DFT results

HSE06 gives rhombohedral Co-Pt-Al compound CoPt₂Al₄ (R3̄m) a computed Eg of 0.00 eV.

PBEsol gives rhombohedral sodium dysprosium sulfide NaDyS₂ (R3̄m) (+1% equibiaxial strain in (112̄0)) (remark: without LO-TO splitting) a highest-frequency Γ mode without LO–TO splitting of 262 1/cm.